DFT results

- individual tungsten adatom on a two-monolayer pseudomorphic titanium film on Ta(110): RPBE (remark: not checked against measurements; the added element's arrangement is assumed) E_d (hopping, easiest direction) 0.271 eV, adatom–substrate atom exchange barrier 0.920 eV
- individual Co adatom on top of the second pseudomorphic Co layer on Rh(111): r2SCAN+rVV10 (remark: not checked against measurements; a lower route may have been missed; it's partly embedded in the top layer; the added element's arrangement is assumed) E_d (hopping, easiest direction) 0.295 eV, adatom–substrate atom exchange barrier 0.274 eV